First-principles data

Calculations on ZrTiGe2O8 [Immm] with MACE-MPA-0 (machine-learned potential) yield a B_0 of 193 GPa.

Calculations on Co5NiP3 [No. 38] with PET-OMat-S (machine-learned potential) yield a B_0 of 208 GPa.

With GGA-PBEsol, we obtain for Si3As3N [No. 176] a B_0 of 72 GPa.

With GGA-PBEsol, we obtain for ordered Na0.5Li0.5H [No. 123] a B_0 of 30 GPa.

Calculations on TiGeSi2O8 [No. 5] with MACE-MPA-0 (machine-learned potential) yield a B_0 of 18 GPa.

Calculations on ordered AlAs0.5Sb0.5 [No. 160] with PET-OMAD-S (machine-learned potential) yield a B_0 of 57 GPa.

With PET-OMat-S+D3(BJ) (machine-learned potential), we obtain for ordered GaSb0.4P0.4As0.2 [No. 1] a B_0 of 63 GPa.

With GGA-PBEsol, we obtain for Sc3InGa2N6 [No. 156] a B_0 of 152 GPa.

With GFN1-xTB (tight binding), we obtain for diamond-cubic Ge [Fd-3m] a B_0 of 69 GPa. Measurements on Ge (Fd-3m) find a bulk modulus of 77 GPa (experimental reference value).

Calculations on ordered CdS0.25Se0.25Te0.5 [No. 8] with GGA-PBEsol yield a B_0 of 47 GPa.

With PET-MAD-S 1.6 (machine-learned potential), we obtain for Nb2W3 [No. 69] a B_0 of 183 GPa.

With MACE-MPA-0+D3(BJ) (machine-learned potential), we obtain for Hf2ZrS6 [No. 12] a B_0 of 47 GPa.

With GGA-PBE, we obtain for ordered Zn0.5Cd0.5O [No. 115] a B_0 of 109 GPa.

Calculations on wurtzite gallium nitride [No. 186] with r2SCAN+D3(BJ) yield a B_0 of 201 GPa. Experimentally, it has a bulk modulus of 194 GPa (hexagonal, Voigt average of measured single-crystal stiffnesses).

With GGA-PBEsol, we obtain for GaAlNP [No. 8] a B_0 of 118 GPa.

Calculations on ordered Al0.75Ga0.25Sb0.25As0.75 [No. 160] with PET-OMat-S (machine-learned potential) yield a B_0 of 59 GPa.